When Al0.53Si0.34Y0.13O1.67 glass is calculated with r2SCAN+rVV10 (remark: a learned potential made the glass; this method failed its lab check; its conductivities tend to be low), the thermal conductivity (Allen-Feldman, 300 K) is 1.01 W m⁻¹ K⁻¹ and the 300 K thermal diffusivity is 0.470 mm²/s.
We ran r2SCAN+rVV10 on amorphous B58Si25H9C8 at 1.872 g/cm³ (remark: a learned potential made the glass; this method failed its lab check; its conductivities tend to be low) and found that its thermal conductivity (Allen-Feldman, 300 K) is 0.667 W m⁻¹ K⁻¹ and its 300 K thermal diffusivity is 0.363 mm²/s.
We ran r2SCAN+rVV10 on Ti0.61Bi0.39O1.8 glass (remark: a learned potential made the glass; this method failed its lab check; its conductivities tend to be low) and found that its thermal conductivity (Allen-Feldman, 300 K) is 0.812 W m⁻¹ K⁻¹ and its 300 K thermal diffusivity is 0.338 mm²/s.
When Si0.75K0.25O1.63 glass is calculated with r2SCAN+rVV10 (remark: a learned potential made the glass; the cells have voids; this method failed its lab check; its conductivities tend to be low), the thermal conductivity (Allen-Feldman, 300 K) is 0.653 W m⁻¹ K⁻¹ and the 300 K thermal diffusivity is 0.407 mm²/s.
When Ge0.4Se0.38As0.22 glass is calculated with r2SCAN+rVV10 (remark: a learned potential made the glass; this method failed its lab check; its conductivities tend to be low), the thermal conductivity (Allen-Feldman, 300 K) is 0.201 W m⁻¹ K⁻¹ and the 300 K thermal diffusivity is 0.133 mm²/s.
We ran r2SCAN+rVV10 on amorphous Si71Ba29 oxide (remark: a learned potential made the glass; this method failed its lab check; its conductivities tend to be low) and found that its thermal conductivity (Allen-Feldman, 300 K) is 0.598 W m⁻¹ K⁻¹ and its 300 K thermal diffusivity is 0.341 mm²/s.
When silicon-boron-nitrogen-hydrogen glass (11 at.% Si, 39 at.% B, 27 at.% N and 23 at.% H, density 2.801 g/cm³) is calculated with r2SCAN+rVV10 (remark: a learned potential made the glass; the glass is under strong stress; this method failed its lab check; its conductivities tend to be low), the thermal conductivity (Allen-Feldman, 300 K) is 1.40 W m⁻¹ K⁻¹ and the 300 K thermal diffusivity is 0.575 mm²/s.
We ran r2SCAN+rVV10 on amorphous Si54P30Ti16 oxide (remark: a learned potential made the glass; this method failed its lab check; its conductivities tend to be low) and found that its thermal conductivity (Allen-Feldman, 300 K) is 0.803 W m⁻¹ K⁻¹ and its 300 K thermal diffusivity is 0.452 mm²/s.
We ran r2SCAN+rVV10 on Zn0.75Hf0.25O1.25 glass (remark: a learned potential made the glass; this method failed its lab check; its conductivities tend to be low) and found that its thermal conductivity (Allen-Feldman, 300 K) is 0.781 W m⁻¹ K⁻¹ and its 300 K thermal diffusivity is 0.288 mm²/s.
We ran r2SCAN+rVV10 on amorphous Ti39Hf31Zr19Nb11 oxide (remark: a learned potential made the glass; this method failed its lab check; its conductivities tend to be low) and found that its thermal conductivity (Allen-Feldman, 300 K) is 0.926 W m⁻¹ K⁻¹ and its 300 K thermal diffusivity is 0.363 mm²/s.
We ran r2SCAN+rVV10 on amorphous As35Ge15Se50 (remark: a learned potential made the glass; this method failed its lab check; its conductivities tend to be low) and found that its thermal conductivity (Allen-Feldman, 300 K) is 0.153 W m⁻¹ K⁻¹ and its 300 K thermal diffusivity is 0.112 mm²/s.
We ran r2SCAN+rVV10 on Zr0.57Al0.33Hf0.1O1.84 glass (remark: a learned potential made the glass; this method failed its lab check; its conductivities tend to be low) and found that its thermal conductivity (Allen-Feldman, 300 K) is 1.02 W m⁻¹ K⁻¹ and its 300 K thermal diffusivity is 0.406 mm²/s.
We ran r2SCAN+rVV10 on amorphous In12Se88 (remark: a learned potential made the glass; this method failed its lab check; its conductivities tend to be low) and found that its thermal conductivity (Allen-Feldman, 300 K) is 0.135 W m⁻¹ K⁻¹ and its 300 K thermal diffusivity is 0.103 mm²/s.
When glassy 47.7In2O3·32.8SiO2·8.6Ga2O3·10.9WO3 is calculated with r2SCAN+rVV10 (remark: a learned potential made the glass; this method failed its lab check; its conductivities tend to be low), the thermal conductivity (Allen-Feldman, 300 K) is 0.677 W m⁻¹ K⁻¹ and the 300 K thermal diffusivity is 0.284 mm²/s.
We ran r2SCAN+rVV10 on Te0.47Sb0.3Ga0.23 glass (remark: a learned potential made the glass; this method failed its lab check; its conductivities tend to be low) and found that its thermal conductivity (Allen-Feldman, 300 K) is 0.149 W m⁻¹ K⁻¹ and its 300 K thermal diffusivity is 0.122 mm²/s.
When Se0.46Si0.28Sb0.14Ge0.12 glass is calculated with r2SCAN+rVV10 (remark: a learned potential made the glass; this method failed its lab check; its conductivities tend to be low), the thermal conductivity (Allen-Feldman, 300 K) is 0.159 W m⁻¹ K⁻¹ and the 300 K thermal diffusivity is 0.121 mm²/s.
We ran r2SCAN+rVV10 on Se0.6Ge0.21Sb0.1Te0.09 glass (remark: a learned potential made the glass; this method failed its lab check; its conductivities tend to be low) and found that its thermal conductivity (Allen-Feldman, 300 K) is 0.134 W m⁻¹ K⁻¹ and its 300 K thermal diffusivity is 0.107 mm²/s.
When Se0.66Sb0.34 glass is calculated with r2SCAN+rVV10 (remark: a learned potential made the glass; this method failed its lab check; its conductivities tend to be low), the thermal conductivity (Allen-Feldman, 300 K) is 0.169 W m⁻¹ K⁻¹ and the 300 K thermal diffusivity is 0.127 mm²/s.
We ran r2SCAN+rVV10 on silicon oxynitride glass (N/(N+O) = 0.64) (remark: a learned potential made the glass; this method failed its lab check; its conductivities tend to be low) and found that its thermal conductivity (Allen-Feldman, 300 K) is 1.27 W m⁻¹ K⁻¹ and its 300 K thermal diffusivity is 0.630 mm²/s.
When amorphous Si44Ge22S34 is calculated with r2SCAN+rVV10 (remark: a learned potential made the glass; this method failed its lab check; its conductivities tend to be low), the thermal conductivity (Allen-Feldman, 300 K) is 0.343 W m⁻¹ K⁻¹ and the 300 K thermal diffusivity is 0.220 mm²/s.
We ran r2SCAN+rVV10 on Se0.71Ge0.23In0.06 glass (remark: a learned potential made the glass; this method failed its lab check; its conductivities tend to be low) and found that its thermal conductivity (Allen-Feldman, 300 K) is 0.140 W m⁻¹ K⁻¹ and its 300 K thermal diffusivity is 0.109 mm²/s.
When Se0.55Te0.22In0.16As0.07 glass is calculated with r2SCAN+rVV10 (remark: a learned potential made the glass; this method failed its lab check; its conductivities tend to be low), the thermal conductivity (Allen-Feldman, 300 K) is 0.151 W m⁻¹ K⁻¹ and the 300 K thermal diffusivity is 0.115 mm²/s.
When amorphous Si68Zn32 oxide is calculated with r2SCAN+rVV10 (remark: a learned potential made the glass; this method failed its lab check; its conductivities tend to be low), the thermal conductivity (Allen-Feldman, 300 K) is 0.708 W m⁻¹ K⁻¹ and the 300 K thermal diffusivity is 0.374 mm²/s.
We ran r2SCAN+rVV10 on Sn0.57In0.22Zn0.11Ga0.1O1.73 glass (remark: a learned potential made the glass; this method failed its lab check; its conductivities tend to be low) and found that its thermal conductivity (Allen-Feldman, 300 K) is 0.821 W m⁻¹ K⁻¹ and its 300 K thermal diffusivity is 0.324 mm²/s.
We ran r2SCAN+rVV10 on amorphous C64B18Si18 at 2.051 g/cm³ (remark: a learned potential made the glass; this method failed its lab check; its conductivities tend to be low) and found that its thermal conductivity (Allen-Feldman, 300 K) is 1.11 W m⁻¹ K⁻¹ and its 300 K thermal diffusivity is 0.645 mm²/s.
We ran r2SCAN+rVV10 on In0.54Sn0.32Ga0.14Ox glass (remark: a learned potential made the glass; this method failed its lab check; its conductivities tend to be low) and found that its thermal conductivity (Allen-Feldman, 300 K) is 0.802 W m⁻¹ K⁻¹ and its 300 K thermal diffusivity is 0.322 mm²/s.
We ran r2SCAN+rVV10 on aluminum hafnium oxynitride glass (Hf/(Al+Hf) = 0.27, N/(N+O) = 0.47) (remark: a learned potential made the glass; this method failed its lab check; its conductivities tend to be low) and found that its thermal conductivity (Allen-Feldman, 300 K) is 0.962 W m⁻¹ K⁻¹ and its 300 K thermal diffusivity is 0.400 mm²/s.
When Zn0.5Si0.3W0.2O1.7 glass is calculated with r2SCAN+rVV10 (remark: a learned potential made the glass; this method failed its lab check; its conductivities tend to be low), the thermal conductivity (Allen-Feldman, 300 K) is 0.538 W m⁻¹ K⁻¹ and the 300 K thermal diffusivity is 0.251 mm²/s.
When As0.43Se0.39Sb0.18 glass is calculated with r2SCAN+rVV10 (remark: a learned potential made the glass; this method failed its lab check; its conductivities tend to be low), the thermal conductivity (Allen-Feldman, 300 K) is 0.157 W m⁻¹ K⁻¹ and the 300 K thermal diffusivity is 0.113 mm²/s.
When lanthanum aluminum oxynitride glass (Al/(La+Al) = 0.39, N/(N+O) = 0.49) is calculated with r2SCAN+rVV10 (remark: a learned potential made the glass; this method failed its lab check; its conductivities tend to be low), the thermal conductivity (Allen-Feldman, 300 K) is 0.714 W m⁻¹ K⁻¹ and the 300 K thermal diffusivity is 0.355 mm²/s.
When Ge0.79Bi0.21O1.9 glass is calculated with r2SCAN+rVV10 (remark: a learned potential made the glass; this method failed its lab check; its conductivities tend to be low), the thermal conductivity (Allen-Feldman, 300 K) is 0.493 W m⁻¹ K⁻¹ and the 300 K thermal diffusivity is 0.253 mm²/s.
We ran r2SCAN+rVV10 on Si0.68Mg0.32O1.68 glass (remark: a learned potential made the glass; this method failed its lab check; its conductivities tend to be low) and found that its thermal conductivity (Allen-Feldman, 300 K) is 1.02 W m⁻¹ K⁻¹ and its 300 K thermal diffusivity is 0.515 mm²/s.